With DFT (r2SCAN), we obtain for Nb substituting for Ti (site 5 of 6) in Ti3N2O3 (Cm) (8.33% Nb) a lattice constant a of 9.700 Å, a lattice constant b of 3.852 Å, a lattice constant c of 9.898 Å, a mean distance from the doped site to its 6 nearest neighbours of 2.034 Å and a change in volume per atom of 1.041 %.